Formula; Symmetry; Case; Theory; Remark; Result
MgO; -; Li-for-Mg substitution neighboring a vacant Mg site, ground-state structure at each charge state q; hybrid DFT (HSE06); "the pair may not be bound; the supercell may bias an open shell's anisotropy; not checked against measurements"; "transition level above the valence band top at a hydrostatic volume change of -1.5% (-1/-2) 1.363 eV; transition level above the valence band top at a hydrostatic volume change of +1.5% (-1/-2) 1.292 eV; transition level above the valence band top at -2% biaxial strain in the (001) plane in the most favourable orientation (-1/-2) 1.333 eV; transition level above the valence band top at -1% strain under uniaxial stress along [110] in the most favourable orientation (-1/-2) 1.302 eV; transition level above the valence band top at +1% strain under uniaxial stress along [110] in the most favourable orientation (-1/-2) 1.265 eV"
ZrHfO₄; P2₁, No. 4; B-for-Hf substitution, ordered alloy; DFT (r2SCAN); -; "Bader charge of the B atom (defect charge +3) 2.42 e; Bader charge of the B atom (defect charge +2) 2.42 e; Bader charge of the B atom (defect charge +1) 2.42 e; Bader charge of the B atom (defect charge -1) 2.41 e"
bare Mo(110); -; reaction SiMe2(nOct)(NMe2) → SiMe2(nOct)* + NMe2* (SiMe2(nOct)(NMe2) = (dimethylamino)dimethyl(octyl)silane), 1.54 nm² cell; RPBE//r²SCAN+rVV10; not checked against measurements; reaction energy (from the separated reactants to the adsorbed products, with the surface annealed) 0.57 eV
In-Ga-Zn oxide (amorphous, 2:1:1 metal atomic ratio); -; "Zn atom (bonded to 4 O; 3.82 Å from the defect) at interstitial H (charge -1; as H on metal; nearest metals Zn at 1.6 Å, In at 2.1 Å, Ga at 2.7 Å, Zn at 2.8 Å and In at 3.2 Å)"; DFT (r2SCAN); "such values missed their lab check; a learned potential made the glass; usually not the lowest form at this charge"; "quadrupole coupling C_Q of ⁶⁷Zn 35.7 MHz; field-gradient asymmetry η 0.49"
overlayer of NO on Si-terminated NbSi₂(101̄2); -; 1.53 nm² of surface per periodic cell; rev-vdW-DF2; "not checked against measurements; the surface itself rearranges; at best metastable in rev-vdW-DF2"; "mean adsorption energy per adsorbate (negative if bound) (0.7 per nm²) -2.81 eV; mean adsorption energy per adsorbate (negative if bound) (2.6 per nm²) -2.65 eV; mean adsorption energy per adsorbate (negative if bound) (7.2 per nm²) -2.42 eV; mean adsorption energy per adsorbate (negative if bound) (7.8 per nm²) -2.34 eV; mean adsorption energy per adsorbate (negative if bound) (9.8 per nm²) -2.15 eV; mean adsorption energy per adsorbate (negative if bound) (10.4 per nm²) -1.99 eV"
reaction cyclo[C(CH3)(O)CHCHCHCH]* → (MeCp)* + O* on Ir(111); -; -; rev-vdW-DF2; -; "C-O distance in the transition state (breaking bond) 1.96 Å; magnitude of the transition state's imaginary frequency (rigid slab) 316 cm-1; net Bader charge on the adsorbate in the transition state -0.67 e; zero-point correction to the forward barrier -0.05 eV"
Ge; -; Rh on a lattice site, q = -1, defect density 1×10²⁰ cm⁻³, RTA at 300 K, without phonon-carrier scattering; PBEsol (partly with r²SCAN force constants) + T-matrix and Boltzmann transport; "the same calculation in r2SCAN missed its lab check on dopants that give free carriers; rough, as its electronic state depends on the k-points; the host's gap nearly or wholly closes in this functional; the force constants are rough; sensitive to a small gap between the defect's levels"; "phonon frequency (below which 50% of the heat is carried) 2.1 THz; phonon mean free path (below which 50% of the heat is carried) 60 nm"
dissociative electron attachment to gas-phase SH yielding H⁻ and S; -; -; r²SCAN-D4//ωB97X-D3(BJ); not checked against measurements; thermochemical threshold energy at 0 K 3.00 eV
cubic Y₂O₃; -; Zr-for-Y substitution, ground-state structure at each charge state q; DFT (r2SCAN); "the supercell may bias an open shell's anisotropy; not checked against measurements"; "lowest principal value of the elastic dipole (positive if it expands the crystal) (charge 0) -6.2 eV; middle principal value of the elastic dipole (positive if it expands the crystal) (charge 0) -3.5 eV; highest principal value of the elastic dipole (positive if it expands the crystal) (charge 0) -3.5 eV"
NH₂-covered Ni(111); -; 0.85 nm² of surface per periodic cell; rev-vdW-DF2; -; "work function (4.7 per nm²) 3.52 eV; mean Bader charge per adsorbate (4.7 per nm²) -0.37 e; work function (7.1 per nm²) 3.23 eV; mean Bader charge per adsorbate (7.1 per nm²) -0.41 e; work function (8.3 per nm²) 3.19 eV; mean Bader charge per adsorbate (8.3 per nm²) -0.42 e"
zinc-blende GaP; F-43m; S on P's site, charge +1, no free-carrier scattering, 1e20 defects/cm³; PBEsol (partly with r²SCAN force constants) + T-matrix and Boltzmann transport; "the same calculation in r2SCAN missed its lab check on dopants that give free carriers; the defect's scattering is probably a little low"; "mean phonon-defect scattering rate from the force-constant change alone (0.5 THz) 0.0011 ns⁻¹; mean phonon-defect scattering rate from the force-constant change alone (1 THz) 0.022 ns⁻¹; mean phonon-defect scattering rate from the force-constant change alone (1.5 THz) 0.19 ns⁻¹; mean phonon-defect scattering rate from the force-constant change alone (2 THz) 1.6 ns⁻¹; mean phonon-defect scattering rate from the force-constant change alone (3 THz) 16 ns⁻¹"
InAl3P4; P-43m; Ag on Al's site, an ordered alloy; hybrid DFT (HSE06); -; "distance from the Ag atom to its nearest neighbour, P (charge +1) 2.45 Å; displacement of the Ag atom from the lattice site (charge +1) 0.10 Å; distance from the Ag atom to its nearest neighbour, P (charge 0) 2.48 Å; displacement of the Ag atom from the lattice site (charge 0) 0.03 Å; distance from the Ag atom to its nearest neighbour, P (charge -1) 2.48 Å; displacement of the Ag atom from the lattice site (charge -1) 0.01 Å"